Simulation summary

vdW-DF2 predicts that Zr₄CoIr in I422 has a density of states within about 0.4 eV of the Fermi level of 1.148 states/eV per atom.
SCAN gives CdI2-type germanium(IV) sulfide (remark: doubtful: it includes the strain energy of another functional's geometry) a formation energy of -0.26 eV/atom. Measurements on GeS2 (phase not stated) find a formation enthalpy of -125.4 kJ/mol (298 K).